We ran HSE06 hybrid DFT on Pb2Cl3F in C2 and found that its energy of formation is -1.49 eV/atom.

When Mn3VO4 in Pm-3m is calculated with PBE+U, the net moment is 0.00 μB/atom.

We ran DFT (PBE) on NiFe2O2F4 in C2/m and found that its net moment is 0.00 μB/atom.

When Sc3Fe4AlGe in I212121 is calculated with r2SCAN meta-GGA, the energy above competing phases is 92 meV/atom, the cohesive energy is 4.58 eV/atom and the states at Fermi level is 0.52 per eV per atom.

When Bi2ThSe5 in P-3m1 is calculated with HSE06 hybrid DFT, the calculated band gap is 1.19 eV.

We ran HSE06 hybrid DFT on CrMoSb2O6 in R3 and found that its calculated band gap is 1.94 eV.

We ran r2SCAN meta-GGA on MnFeNi2 in P4/mmm and found that its density is 7.99 g/cm³, its energy above competing phases is 61 meV/atom, its cohesive energy is 4.44 eV/atom and its states at Fermi level is 0.55 per eV per atom.

We ran r2SCAN meta-GGA on Pr2O2(O2) in C2/c (remark: 4f moments left out) and found that its net moment is 0.00 μB/atom.

When MnUF6 in Fm-3m is calculated with r2SCAN+U, the largest atomic moment is 4.26 μB, the magnetisation is 0.52 T and the lead of parallel spins over the best other order is 11 meV per magnetic atom.

When Pb2LaClF6 in R3m is calculated with r2SCANh, the energy of formation is -3.15 eV/atom.

When BaInGeH in P3m1 is calculated with r2SCAN meta-GGA, the volume is 23.9 Å³/atom.

When Mn3Sb2O6 in P1 is calculated with r2SCAN+U, the density is 4.39 g/cm³.